Relaxed structures from a DFT study of the reaction Ge-Se + HCl → Ge-Cl + H-Se of one molecule with one Ge-Se bond in amorphous GeSe

They can include metastable forms, forms that only their symmetry keeps from distorting, and reference structures, such as a clean host or a free molecule. Many lattices were held, and may come from another functional. Learned potentials proposed many of the starting structures, and made any amorphous part.

A cell of the film with the gas or its products, at a minimum along the reaction's path (1 Cl, 52 Ge, 1 H and 52 Se atoms), relaxed in r2SCAN+rVV10:
106
Lattice="14.0335 0.3894 -0.0384 0.3853 14.0946 -0.0545 -0.0326 -0.0548 14.224" pbc="T T T"
Ge 8.62 1.08 0.084
Se 0.425 7.676 0.082
Se 12.152 5.231 0.164
Ge 0.41 5.353 0.371
Ge 4.201 8.041 0.946
Se 8.832 5.893 1.076
Se 8.351 11.935 1.094
Ge 2.994 2.245 1.231
Ge 4.302 11.93 1.182
Se 6.607 8.346 1.414
Ge 10.478 11.089 1.829
Ge 6.442 10.723 2.021
Se 13.01 1.795 2.147
Se 4.882 0.827 2.183
Se 0.337 10.472 2.265
Se 8.208 2.053 2.423
Ge 9.398 4.129 2.509
Se 1.263 4.696 2.484
Se 4.923 4.665 2.45
Ge 0.619 8.149 2.457
Se 10.473 8.963 2.92
Ge 2.982 7.817 3.022
Ge 1.319 1.371 3.072
Ge 11.747 3.535 3.193
Se 11.359 12.815 3.174
Se 2.079 13.152 3.386
Ge 5.925 2.699 3.652
Ge 7.755 7.948 3.735
Se 3.581 9.995 3.76
Ge 13.338 5.333 3.859
Ge 13.013 11.344 4.173
Ge 3.88 5.898 4.279
Se 7.243 10.461 4.348
Ge 13.362 7.762 4.414
Se 8.479 4.914 4.58
Se 11.278 2.201 5.09
Ge 11.569 9.427 5.134
Ge 0.759 12.459 5.278
Se 5.714 7.144 5.355
Se 7.101 14.153 5.433
Ge 1.218 1.803 5.494
Ge 5.158 9.564 5.51
Ge 9.374 3.243 6.009
Se 0.22 4.038 5.956
Se 1.117 7.522 6.094
Se 3.388 1.791 6.394
Ge 2.366 5.399 6.394
Ge 9.682 11.42 6.534
Se 2.263 11.136 6.567
Se 13.905 0.634 6.718
Ge 8.079 1.308 6.904
Se 10.447 13.952 6.947
Se 8.82 8.015 7.025
Ge 5.807 12.681 6.98
H 13.511 7.493 7.702
Se 6.481 4.873 7.776
Se 10.328 4.42 7.851
Ge 4.489 9.062 8.003
Ge 8.555 5.936 8.175
Se 13.317 10.922 8.151
Se 7.768 11.564 8.22
Ge 7.081 9.21 8.337
Cl 12.434 7.238 8.422
Ge 2.577 12.451 8.557
Ge 2.868 0.986 8.738
Ge 11.04 11.175 8.685
Ge 3.699 5.986 8.832
Se 5.627 14.12 9.09
Ge 7.137 1.532 9.217
Se 0.515 3.487 9.272
Ge 10.782 13.563 9.317
Se 4.22 10.896 9.572
Ge 0.467 11.892 9.835
Se 3.884 3.71 9.866
Ge 6.258 3.778 9.959
Se 1.661 6.905 10.194
Ge 12.988 14.175 10.177
Se 5.455 7.246 10.511
Ge 8.344 8.857 10.48
Ge 13.559 2.286 10.644
Se 8.896 6.397 10.55
Se 10.622 9.724 10.575
Se 8.68 0.483 10.698
Ge 0.312 5.12 11.029
Se 11.468 3.402 11.29
Ge 6.778 5.565 11.701
Ge 11.913 5.821 11.889
Ge 3.427 8.047 11.851
Se 0.667 10.781 11.923
Ge 3.44 0.164 12.077
Se 12.125 14.025 12.422
Ge 9.506 11.322 12.485
Se 7.8 9.464 12.647
Se 4.808 2.172 12.752
Se 1.653 4.033 12.928
Se 8.531 3.056 12.973
Ge 0.227 1.973 13.062
Se 5.515 12.73 13.229
Se 3.988 6.291 13.559
Ge 13.482 12.337 13.709
Ge 11.831 2.564 13.803
Se 1.716 0.297 14.012
Se 11.483 10.505 13.955
Se 3.524 9.96 14.05
Ge 6.035 0.71 14.2
Ge 6.945 4.515 14.156

A cell of the film with the gas or its products, at a minimum along the reaction's path (1 Cl, 52 Ge, 1 H and 52 Se atoms), relaxed in r2SCAN+rVV10:
106
Lattice="14.0335 0.3894 -0.0384 0.3853 14.0946 -0.0545 -0.0326 -0.0548 14.224" pbc="T T T"
Se 0.42 7.66 0.048
Ge 8.64 1.08 0.082
Se 12.161 5.187 0.156
Ge 0.411 5.338 0.361
Ge 4.185 8.039 0.946
Se 8.837 5.889 1.068
Se 8.367 11.921 1.099
Ge 3.007 2.229 1.226
Ge 4.311 11.927 1.169
Se 6.599 8.335 1.416
Ge 10.496 11.074 1.837
Ge 6.44 10.709 2.017
Se 13.02 1.784 2.149
Se 4.899 0.819 2.179
Se 0.341 10.466 2.246
Se 8.222 2.052 2.423
Se 4.963 4.657 2.403
Ge 0.6 8.138 2.427
Ge 9.407 4.131 2.505
Se 1.275 4.689 2.473
Se 10.496 8.952 2.928
Ge 2.96 7.809 3.025
Ge 1.327 1.367 3.071
Ge 11.761 3.539 3.181
Se 11.371 12.807 3.177
Se 2.092 13.148 3.379
Ge 5.934 2.706 3.633
Ge 7.744 7.938 3.732
Se 3.598 9.995 3.728
Ge 13.357 5.332 3.856
Ge 3.893 5.872 4.235
Ge 13.032 11.334 4.165
Se 7.246 10.457 4.344
Ge 13.397 7.756 4.423
Se 8.507 4.928 4.582
Se 11.299 2.211 5.088
Ge 11.599 9.416 5.134
Se 5.712 7.136 5.334
Ge 0.772 12.454 5.267
Se 7.111 14.165 5.419
Ge 1.22 1.798 5.494
Ge 5.154 9.556 5.493
Ge 9.397 3.251 6.007
Se 0.235 4.04 5.956
Se 1.226 7.545 5.989
Se 3.393 1.753 6.387
Ge 2.382 5.408 6.363
Ge 9.688 11.405 6.519
Se 2.267 11.126 6.56
Se 13.901 0.623 6.709
Ge 8.095 1.311 6.893
Se 10.454 13.939 6.923
Se 8.816 8.016 7.018
Ge 5.815 12.687 6.955
Se 6.481 4.878 7.769
Se 10.316 4.412 7.885
Ge 4.491 9.053 7.986
Ge 8.55 5.945 8.179
Se 13.307 10.806 8.196
Se 7.771 11.564 8.201
Ge 7.077 9.212 8.325
Cl 12.385 7.163 8.434
H 12.921 8.345 8.581
Ge 2.579 12.431 8.555
Ge 2.879 0.984 8.737
Ge 11.018 11.165 8.688
Ge 3.686 5.98 8.813
Se 5.639 14.115 9.076
Ge 7.149 1.531 9.207
Se 0.515 3.474 9.262
Ge 10.799 13.563 9.291
Se 4.231 10.885 9.561
Ge 0.479 11.839 9.843
Se 3.887 3.702 9.852
Ge 6.261 3.779 9.951
Se 1.644 6.888 10.188
Ge 13.012 14.145 10.153
Se 8.887 6.412 10.55
Se 5.438 7.243 10.504
Ge 8.324 8.865 10.48
Ge 13.587 2.256 10.636
Se 10.588 9.749 10.587
Se 8.701 0.479 10.678
Ge 0.313 5.096 11.03
Se 11.486 3.358 11.281
Ge 6.773 5.572 11.695
Ge 3.412 8.036 11.846
Ge 11.912 5.782 11.883
Se 0.69 10.78 11.951
Ge 3.466 0.145 12.073
Se 12.118 13.999 12.389
Ge 9.438 11.34 12.545
Se 4.824 2.161 12.745
Se 7.77 9.446 12.653
Se 1.666 4.016 12.925
Se 8.55 3.047 12.962
Ge 0.252 1.951 13.056
Se 5.546 12.721 13.227
Se 3.987 6.287 13.553
Ge 13.458 12.331 13.712
Ge 11.85 2.518 13.787
Se 11.466 10.504 13.944
Se 1.741 0.276 14.011
Se 3.547 9.96 14.028
Ge 6.959 4.507 14.141
Ge 6.055 0.706 14.197

A cell of the film after the reaction (1 Cl, 52 Ge, 1 H and 52 Se atoms), relaxed in r2SCAN+rVV10:
106
Lattice="14.0335 0.3894 -0.0384 0.3853 14.0946 -0.0545 -0.0326 -0.0548 14.224" pbc="T T T"
Ge 6.096 0.788 -0.015
Ge 6.978 4.578 -0.01
Se 0.494 7.704 0.023
Ge 8.652 1.119 0.126
Se 12.142 5.224 0.197
Ge 0.391 5.407 0.373
Ge 4.136 8.029 0.957
Se 8.358 11.916 1.053
Ge 3.007 2.275 1.22
Se 8.824 5.904 1.163
Ge 4.312 11.925 1.152
Se 6.562 8.324 1.421
Ge 10.507 11.121 1.781
Ge 6.441 10.71 2.002
Se 4.888 0.847 2.184
Se 13.026 1.807 2.229
Se 0.348 10.453 2.247
Se 4.929 4.657 2.433
Se 8.216 2.069 2.481
Se 1.232 4.754 2.508
Ge 0.295 8.067 2.501
Ge 9.422 4.139 2.586
Ge 2.792 7.835 2.962
Se 10.528 9.04 2.961
Se 11.371 12.914 3.045
Ge 1.36 1.383 3.058
Ge 11.781 3.568 3.283
Se 2.149 13.165 3.356
Ge 5.91 2.704 3.676
Ge 7.727 7.94 3.712
Se 3.572 9.974 3.722
Ge 13.361 5.394 3.951
Ge 13.033 11.477 4.083
Ge 3.886 5.957 4.184
Se 7.235 10.469 4.333
Se 8.545 4.957 4.668
Ge 13.116 7.676 5.079
Ge 11.523 9.709 5.125
Se 11.325 2.254 5.202
Ge 0.795 12.502 5.228
Se 5.717 7.139 5.317
Se 7.119 14.102 5.414
Ge 1.295 1.803 5.47
Ge 5.146 9.559 5.476
Se 0.35 4.001 5.977
Ge 9.374 3.243 6.071
Se 1.446 7.512 6.098
Se 3.46 1.787 6.394
Ge 2.622 5.18 6.361
Se 2.229 11.126 6.538
Ge 9.681 11.461 6.524
Se 13.958 0.658 6.69
Ge 8.055 1.295 6.89
Cl 12.294 6.808 7.023
Ge 5.773 12.676 6.961
Se 10.456 13.975 6.976
Se 8.796 7.972 7.07
H 0.915 7.522 7.485
Se 6.37 4.898 7.819
Ge 4.484 9.043 7.976
Se 10.123 4.251 8.109
Ge 8.465 5.914 8.244
Se 13.282 10.878 8.171
Se 7.735 11.54 8.189
Ge 7.056 9.189 8.343
Ge 2.552 12.437 8.534
Ge 2.87 0.979 8.728
Ge 11.001 11.168 8.688
Ge 3.655 5.969 8.878
Se 5.617 14.111 9.085
Ge 7.118 1.543 9.213
Se 0.413 3.484 9.281
Ge 10.748 13.555 9.348
Se 4.173 10.86 9.555
Ge 0.444 11.886 9.825
Se 3.811 3.689 9.9
Ge 6.191 3.771 9.997
Se 1.535 6.874 10.162
Ge 12.959 14.155 10.202
Se 5.355 7.265 10.542
Ge 8.295 8.851 10.497
Se 10.595 9.665 10.534
Se 8.799 6.399 10.608
Se 8.635 0.474 10.713
Ge 13.526 2.263 10.677
Ge 0.236 5.089 11.059
Se 11.433 3.343 11.364
Ge 6.674 5.578 11.758
Ge 11.846 5.778 11.934
Ge 3.305 8.033 11.886
Se 0.719 10.808 11.917
Ge 3.461 0.194 12.079
Ge 9.512 11.305 12.474
Se 12.116 14.006 12.454
Se 7.779 9.485 12.663
Se 4.835 2.197 12.762
Se 1.618 4.038 12.944
Se 8.533 3.092 13.012
Ge 0.225 1.964 13.086
Se 5.539 12.76 13.219
Se 3.966 6.268 13.565
Ge 13.489 12.302 13.715
Ge 11.846 2.53 13.869
Se 11.495 10.468 13.922
Se 1.746 0.311 14.021
Se 3.565 9.953 14.004

A cell of the film with the gas or its products, at a minimum along the reaction's path (1 Cl, 52 Ge, 1 H and 52 Se atoms), relaxed in r2SCAN+rVV10:
106
Lattice="14.1155 0.3093 -0.1191 0.3107 13.9028 0.3472 -0.1155 0.3459 13.9422" pbc="T T T"
Se 10.821 13.691 0.424
Ge 12.871 8.29 0.541
Ge 10.96 2.05 0.747
Ge 9.501 7.181 0.724
Se 4.138 5.11 0.941
Se 0.427 10.88 0.948
Se 11.634 6.212 0.982
Se 6.766 0.725 1.09
Ge 13.275 2.014 1.547
Se 0.828 7.19 1.549
Ge 5.427 11.527 1.486
Se 0.199 3.791 1.79
Ge 7.298 3.649 1.912
Se 7.602 6.156 1.943
Se 9.384 9.242 1.948
Ge 3.856 9.681 2.165
Ge 1.906 13.316 2.286
Se 2.884 1.599 2.429
Ge 11.679 9.511 2.39
Ge 1.426 9.318 2.475
Ge 9.695 12.668 2.48
Ge 9.519 2.701 2.586
Ge 6.838 12.849 3.179
Se 4.76 7.784 3.324
Se 11.821 11.687 3.303
Se 13.562 0.635 3.499
Ge 5.541 3.073 3.609
Ge 4.736 0.631 3.751
Se 9.687 0.677 3.808
Se 10.683 4.336 3.844
Se 3.336 11.861 4.029
Se 3.839 4.561 4.411
Se 12.431 8.223 4.396
Ge 2.329 2.673 4.625
Cl 0.344 5.26 4.721
Se 7.39 10.073 4.703
Ge 0.447 9.184 4.787
Ge 13.901 2.53 5.077
Se 7.253 3.599 5.201
H 1.139 6.262 5.179
Ge 5.524 8.687 5.381
Ge 11.338 2.935 5.747
Se 9.072 7.124 5.833
Ge 10.698 9.402 5.94
Se 14.129 11.48 5.857
Ge 7.682 1.072 5.969
Se 1.991 7.876 6.031
Se 3.828 1.227 6.052
Ge 2.322 11.779 6.158
Ge 6.698 6.911 6.708
Ge 3.976 10.069 6.86
Ge 7.619 10.873 6.919
Se 0.069 0.529 7.081
Ge 5.887 4.513 7.051
Se 12.073 4.998 7.115
Se 9.369 12.516 7.168
Se 9.496 2.25 7.406
Se 5.535 11.854 7.452
Se 2.356 4.937 7.768
Ge 9.948 5.999 7.787
Ge 2.749 13.623 7.852
Se 12.044 9.039 7.995
Ge 8.257 4.22 8.081
Ge 0.73 6.821 8.178
Se 6.408 0.741 8.294
Ge 8.251 9.351 8.781
Se 6.411 7.809 8.958
Ge 13.767 1.931 9.158
Ge 10.301 7.977 9.234
Ge 3.17 9.756 9.258
Ge 8.39 13.081 9.323
Ge 12.182 3.971 9.501
Se 1.033 10.995 9.609
Ge 5.448 2.766 9.804
Ge 1.937 4.211 9.942
Ge 11.835 12.434 9.997
Se 1.863 1.891 10.223
Se 2.262 7.744 10.303
Se 7.641 4.117 10.435
Se 13.923 5.511 10.432
Se 8.147 11.009 10.521
Se 10.011 14.181 10.651
Se 4.462 11.144 10.774
Se 13.498 14.042 10.966
Se 3.89 4.693 11.299
Se 5.49 0.869 11.4
Ge 0.598 9.259 11.379
Ge 2.365 12.528 11.364
Ge 10.913 7.021 11.474
Ge 12.356 9.086 11.98
Ge 8.576 2.734 12.229
Ge 5.504 9.398 12.343
Se 11.842 11.385 12.261
Se 8.778 7.848 12.407
Se 10.698 3.727 12.724
Ge 8.509 14.071 12.893
Ge 1.786 10.68 13.03
Ge 0.604 3.539 13.348
Ge 3.194 3.704 13.473
Se 6.742 3.93 13.486
Ge 4.672 1.514 13.569
Ge 5.995 6.417 13.696
Se 0.22 1.087 13.767
Se 3.443 9.034 13.771
Se 6.774 10.882 13.875
Se 3.702 13.269 14.218

A cell of the film after the reaction (1 Cl, 52 Ge, 1 H and 52 Se atoms), relaxed in r2SCAN+rVV10:
106
Lattice="14.1155 0.3093 -0.1191 0.3107 13.9028 0.3472 -0.1155 0.3459 13.9422" pbc="T T T"
Se 10.838 13.73 0.41
Ge 12.879 8.253 0.534
Ge 9.505 7.183 0.716
Ge 10.918 2.091 0.778
Se 4.147 5.184 0.899
Se 0.403 10.872 0.862
Se 6.733 0.757 1.094
Se 11.624 6.204 1.053
Ge 5.412 11.612 1.48
Ge 13.221 2.073 1.633
Se 0.84 7.174 1.578
Ge 7.245 3.676 1.918
Se 7.579 6.187 1.908
Se 9.377 9.257 1.913
Se 0.169 3.828 2.037
Ge 3.882 9.733 2.149
Ge 11.671 9.531 2.339
Ge 1.828 13.343 2.285
Se 2.821 1.595 2.444
Ge 1.447 9.345 2.374
Ge 9.695 12.668 2.439
Ge 9.445 2.696 2.597
Ge 6.802 12.908 3.195
Se 4.766 7.834 3.336
Se 11.835 11.699 3.26
Se 13.515 0.63 3.533
Ge 5.473 3.081 3.6
Ge 4.668 0.633 3.752
Se 9.601 0.661 3.799
Se 10.638 4.278 3.891
Se 3.278 11.901 4.026
Se 12.435 8.23 4.344
Se 3.748 4.573 4.359
Ge 2.262 2.678 4.64
Ge 0.383 9.268 4.638
Se 7.446 10.087 4.701
Cl 0.309 5.306 5.025
H 2.497 7.166 4.954
Ge 13.862 2.52 5.148
Se 7.167 3.557 5.223
Ge 5.578 8.723 5.391
Ge 11.242 2.757 5.717
Se 9.121 7.1 5.834
Se 14.15 11.431 5.912
Ge 7.586 1.02 6.027
Se 3.807 1.239 6.047
Se 1.949 8.002 6.045
Ge 10.742 9.375 5.976
Ge 2.354 11.776 6.191
Ge 6.738 6.917 6.689
Ge 4.062 10.112 6.908
Ge 7.682 10.871 6.923
Ge 5.864 4.551 7.066
Se 0.057 0.498 7.163
Se 11.975 4.763 7.181
Ge 0.378 6.062 7.214
Se 9.409 12.53 7.183
Se 9.406 2.21 7.418
Se 5.605 11.893 7.439
Se 2.333 4.539 7.65
Ge 9.934 5.957 7.808
Ge 2.748 13.634 7.889
Se 12.128 8.924 7.975
Ge 8.21 4.209 8.091
Se 6.405 0.72 8.374
Ge 8.311 9.335 8.778
Se 6.462 7.804 8.947
Ge 10.361 7.939 9.233
Ge 13.75 1.841 9.278
Ge 3.232 9.711 9.295
Ge 8.417 13.068 9.343
Ge 12.139 3.858 9.624
Se 1.081 10.941 9.572
Ge 5.383 2.813 9.844
Ge 1.844 4.185 9.91
Ge 11.846 12.354 10.049
Se 2.372 7.74 10.345
Se 1.816 1.879 10.359
Se 7.608 4.154 10.446
Se 13.851 5.481 10.376
Se 8.191 10.983 10.524
Se 4.513 11.182 10.748
Se 10.056 14.151 10.667
Se 13.522 13.916 11.064
Se 3.841 4.684 11.256
Ge 2.353 12.524 11.273
Se 5.452 0.916 11.427
Ge 0.693 9.193 11.351
Ge 10.948 6.978 11.472
Ge 12.437 9.014 11.964
Ge 8.552 2.763 12.234
Ge 5.542 9.469 12.333
Se 11.746 11.263 12.278
Se 8.826 7.86 12.391
Se 10.652 3.79 12.772
Ge 8.533 14.095 12.888
Ge 1.813 10.694 12.975
Ge 0.564 3.747 13.539
Ge 3.163 3.761 13.479
Se 6.708 3.934 13.485
Ge 4.621 1.551 13.585
Ge 6.014 6.434 13.631
Se 0.173 1.273 13.794
Se 3.48 9.081 13.769
Se 6.774 10.984 13.874
Se 3.649 13.314 14.222

A cell of the film after the reaction (1 Cl, 52 Ge, 1 H and 52 Se atoms), relaxed in r2SCAN+rVV10:
106
Lattice="14.1155 0.3093 -0.1191 0.3107 13.9028 0.3472 -0.1155 0.3459 13.9422" pbc="T T T"
Se 10.958 13.882 0.469
Ge 12.838 8.278 0.6
Ge 9.484 7.112 0.68
Ge 10.88 2.268 0.839
Se 4.145 5.186 0.835
Se 0.422 10.938 0.942
Se 6.624 0.8 1.087
Se 11.63 6.202 1.051
Se 0.867 7.234 1.459
Ge 5.355 11.653 1.463
Ge 13.179 2.32 1.74
Se 9.354 9.213 1.826
Ge 7.075 3.534 1.921
Se 7.597 6.104 1.888
Ge 3.875 9.725 2.091
Ge 1.727 13.471 2.104
Se 2.877 1.62 2.287
Se 0.198 4.024 2.431
Ge 1.436 9.351 2.446
Ge 11.619 9.504 2.386
Ge 9.68 12.742 2.402
Ge 9.338 2.732 2.638
Se 4.856 7.847 3.218
Ge 6.684 12.992 3.214
Se 11.747 11.665 3.315
Se 13.483 0.719 3.509
Ge 5.325 3.011 3.692
Se 9.646 0.689 3.806
Se 3.1 12.045 3.844
Ge 4.447 0.537 3.865
Se 10.539 4.346 3.905
Ge 1.946 2.914 4.185
Se 3.697 4.627 4.33
Se 12.376 8.123 4.33
Se 7.546 10.095 4.623
Ge 0.435 8.968 4.72
Se 7.088 3.605 5.21
Ge 13.823 2.405 5.319
Ge 5.669 8.708 5.271
Se 1.868 7.328 5.632
Ge 11.253 2.914 5.735
Se 9.185 7.088 5.811
Ge 7.597 1.071 5.923
Se 14.151 11.21 5.9
Se 3.551 1.232 6.042
Ge 10.755 9.367 5.95
Ge 2.276 11.711 6.022
Ge 6.818 6.945 6.65
Ge 4.097 10.148 6.642
Ge 7.713 10.926 6.834
Se 14.009 0.521 7.024
Ge 5.889 4.611 7.109
Se 9.433 12.6 7.121
Se 12.098 4.851 7.195
Se 5.59 11.957 7.196
Se 9.412 2.256 7.35
Se 2.043 4.411 7.603
Ge 10.02 5.992 7.814
Ge 2.671 13.479 7.796
Ge 0.896 6.631 7.86
H 3.963 7.087 7.927
Se 12.185 8.969 7.926
Ge 8.259 4.271 8.076
Se 6.397 0.698 8.284
Ge 8.42 9.433 8.693
Se 6.637 7.862 8.899
Ge 3.418 9.619 9.006
Se 3.229 7.215 9.204
Ge 10.428 8.014 9.205
Ge 13.747 1.571 9.252
Ge 8.455 13.122 9.287
Ge 12.078 3.56 9.545
Se 1.095 10.346 9.531
Ge 5.437 2.712 9.762
Ge 1.766 3.884 9.879
Se 1.903 1.564 10.146
Ge 11.716 12.245 10.265
Se 7.594 4.106 10.408
Se 8.203 11.047 10.458
Se 13.781 4.974 10.602
Se 4.544 10.991 10.601
Se 10.086 14.237 10.627
Ge 2.246 12.276 10.941
Se 13.595 13.685 11.132
Se 3.721 4.568 11.173
Se 5.53 0.871 11.409
Ge 10.989 7.056 11.45
Cl 1.406 7.246 11.723
Ge 0.452 9.228 11.706
Ge 12.193 9.175 12.145
Ge 8.554 2.796 12.249
Se 8.78 7.724 12.345
Ge 5.612 9.452 12.378
Se 11.384 11.357 12.547
Se 10.592 3.917 12.798
Ge 8.663 14.128 12.889
Ge 1.817 10.788 13.026
Ge 3.113 3.789 13.426
Se 6.671 3.923 13.447
Ge 4.557 1.553 13.503
Ge 6.066 6.424 13.632
Ge 0.558 4.155 13.734
Se 3.485 9.117 13.73
Se 0.04 1.702 13.77
Se 6.75 11.115 13.823
Se 3.591 13.32 14.131

A cell of the film after the reaction (1 Cl, 52 Ge, 1 H and 52 Se atoms), relaxed in r2SCAN+rVV10:
106
Lattice="14.0335 0.3894 -0.0384 0.3853 14.0946 -0.0545 -0.0326 -0.0548 14.224" pbc="T T T"
Ge 6.064 0.736 -0.003
Ge 6.941 4.558 -0.034
Ge 8.621 1.076 0.106
Se 12.114 4.994 0.241
Se 0.324 7.534 0.174
Ge 0.353 5.198 0.47
Cl 13.259 13.094 0.656
Ge 4.082 7.997 0.962
Se 8.789 5.881 1.123
Ge 2.966 2.175 1.185
Se 8.28 11.868 1.214
Ge 4.24 11.951 1.168
Se 6.487 8.305 1.426
Ge 10.324 10.894 2.032
Ge 6.31 10.667 2.072
Se 4.852 0.797 2.188
Se 12.902 1.78 2.228
Se 8.191 2.032 2.449
Se 4.959 4.66 2.402
Se 0.28 10.301 2.507
Ge 9.351 4.128 2.572
Se 1.219 4.595 2.59
Ge 0.543 7.962 2.577
Ge 1.251 1.313 3.03
Ge 2.929 7.714 3.07
Se 10.422 8.796 3.167
Ge 11.691 3.539 3.283
Se 11.181 12.628 3.381
Se 1.974 13.082 3.359
Ge 5.894 2.694 3.628
Se 3.547 9.907 3.748
Ge 7.624 7.863 3.756
Ge 13.308 5.274 3.977
Ge 3.87 5.791 4.283
Se 7.158 10.404 4.377
Ge 12.891 11.244 4.384
Se 8.402 4.903 4.632
Ge 13.354 7.669 4.6
Se 11.216 2.197 5.173
Ge 0.694 12.406 5.273
Se 5.636 7.085 5.419
Ge 11.533 9.282 5.361
Ge 1.206 1.735 5.46
Ge 5.082 9.507 5.537
Se 6.972 14.191 5.453
Se 0.218 3.933 6.025
Ge 9.319 3.255 6.076
Se 1.172 7.428 6.166
Se 3.379 1.702 6.348
Ge 2.378 5.3 6.427
Se 2.223 11.06 6.495
Ge 9.602 11.325 6.603
Se 13.878 0.585 6.7
Ge 7.986 1.311 6.916
Se 10.289 13.869 6.864
Ge 5.746 12.675 7.017
Se 8.744 7.997 7.059
Se 6.409 4.857 7.831
Se 10.269 4.458 7.916
Ge 4.41 9.047 8.026
Ge 8.468 5.941 8.242
Se 13.296 10.742 8.256
Se 7.706 11.551 8.273
Ge 7 9.204 8.36
Ge 2.56 12.441 8.419
Ge 2.812 0.931 8.676
Ge 11.021 11.169 8.734
Ge 3.57 5.971 8.913
Se 5.574 14.122 9.117
Ge 7.076 1.545 9.242
Ge 10.736 13.588 9.226
Se 0.436 3.634 9.324
Se 4.175 10.926 9.533
Ge 0.477 11.957 9.671
Ge 12.977 14.273 9.831
Se 3.803 3.69 9.914
Ge 6.179 3.776 10.026
Se 1.522 6.936 10.284
Se 5.361 7.222 10.502
Ge 8.257 8.889 10.506
Ge 13.545 2.303 10.583
Se 8.813 6.424 10.608
Se 10.526 9.764 10.644
Se 8.67 0.49 10.67
Ge 0.245 5.133 11.178
Se 11.445 3.335 11.33
Ge 6.693 5.586 11.752
Ge 3.353 8.108 11.848
Se 0.95 11.217 11.836
Ge 11.829 5.73 12.03
Ge 3.459 0.11 12.069
Se 12.171 13.901 12.085
H 13.424 13.006 12.249
Se 7.583 9.507 12.629
Ge 9.351 11.304 12.676
Se 4.812 2.142 12.77
Ge 0.235 1.845 13.018
Se 8.502 3.051 13.003
Se 1.615 3.945 12.994
Se 5.526 12.68 13.256
Se 3.888 6.304 13.519
Ge 11.849 2.359 13.796
Se 1.773 0.231 14.004
Se 3.388 9.947 14.11
Se 11.132 10.089 14.132
Ge 13.643 10.957 14.091

A cell of the film with the gas or its products, at a minimum along the reaction's path (1 Cl, 52 Ge, 1 H and 52 Se atoms), relaxed in r2SCAN+rVV10:
106
Lattice="14.1155 0.3093 -0.1191 0.3107 13.9028 0.3472 -0.1155 0.3459 13.9422" pbc="T T T"
Se 11.035 13.818 0.413
Ge 12.849 8.266 0.463
H 9.375 10.131 0.547
Ge 10.982 2.192 0.766
Ge 9.535 6.94 0.775
Se 4.204 5.087 0.923
Se 11.739 6.119 0.939
Se 0.43 10.808 0.888
Se 6.697 0.684 1.059
Se 0.828 7.16 1.432
Ge 5.336 11.518 1.45
Ge 13.276 2.239 1.631
Ge 7.219 3.42 1.87
Se 7.609 5.945 1.923
Ge 3.854 9.59 2.053
Ge 1.785 13.353 2.211
Se 0.243 3.923 2.343
Se 9.366 8.76 2.345
Ge 9.757 12.678 2.349
Se 2.904 1.535 2.391
Ge 1.437 9.259 2.423
Ge 11.666 9.373 2.397
Ge 9.475 2.645 2.597
Ge 6.798 12.799 3.135
Se 4.841 7.748 3.236
Se 11.783 11.563 3.283
Se 13.545 0.723 3.48
Ge 5.503 2.97 3.628
Ge 4.709 0.533 3.747
Se 9.712 0.601 3.767
Se 10.54 4.336 3.867
Se 3.138 11.874 3.881
Se 12.503 8.065 4.343
Se 3.803 4.496 4.374
Ge 2.335 2.595 4.565
Ge 0.489 9.018 4.735
Se 7.381 10.054 4.694
Ge 13.946 2.659 5.004
Se 7.21 3.506 5.209
Ge 5.534 8.625 5.329
Ge 11.353 2.942 5.711
Se 9.063 7.072 5.82
Se 14.101 11.279 5.847
Se 2 7.588 5.858
Ge 10.738 9.313 5.882
Ge 7.724 0.99 5.982
Se 3.811 1.132 6.026
Ge 2.256 11.699 6.06
Ge 6.691 6.849 6.68
Ge 3.966 10.026 6.748
Ge 7.592 10.839 6.909
Se 0.04 0.537 6.965
Ge 5.909 4.451 7.084
Se 12.118 5.018 7.069
Se 9.404 12.417 7.155
Se 5.492 11.844 7.341
Se 9.54 2.204 7.385
Se 2.32 4.836 7.666
Ge 9.973 5.962 7.763
Ge 2.664 13.527 7.772
Ge 0.83 6.808 7.992
Se 12.008 9.025 7.989
Ge 8.3 4.169 8.062
Se 6.485 0.641 8.306
Ge 8.202 9.296 8.75
Se 6.371 7.754 8.925
Ge 13.949 1.997 8.998
Ge 3.233 9.688 9.144
Ge 10.256 7.951 9.202
Ge 8.483 12.989 9.332
Ge 12.307 3.91 9.449
Se 1.053 10.834 9.531
Ge 12.167 12.582 9.731
Ge 5.495 2.683 9.792
Ge 2.023 4.152 9.885
Se 2.088 1.818 9.985
Se 2.451 7.653 10.136
Se 7.678 4.078 10.409
Se 8.16 10.925 10.513
Se 14.038 5.296 10.578
Se 10.14 14.067 10.629
Se 4.483 11.072 10.685
Se 13.632 14.208 10.888
Se 3.967 4.673 11.232
Ge 2.348 12.443 11.237
Ge 0.689 9.088 11.292
Se 5.555 0.809 11.405
Ge 10.88 7.024 11.444
Ge 12.425 9.029 11.86
Se 12.627 11.422 11.88
Ge 8.628 2.723 12.208
Ge 5.522 9.354 12.299
Se 8.787 7.79 12.492
Se 10.664 3.849 12.733
Ge 1.77 10.603 12.938
Ge 8.719 14.048 12.879
Ge 3.207 3.761 13.416
Se 6.732 3.852 13.43
Ge 4.613 1.48 13.51
Cl 10.092 11.034 13.627
Se 0.195 1.627 13.709
Ge 0.653 4.099 13.748
Ge 6.068 6.352 13.676
Se 3.459 8.959 13.699
Se 6.689 10.917 13.828
Se 3.617 13.256 14.163
